{"formula": "A15 Cr3Rh", "case": "yttrium-on-rhodium substitution, 25% Y", "xc": "HSE06", "electronic DOS in a window of about ±0.4 eV centered on the Fermi energy [states/eV per atom]": 0.777}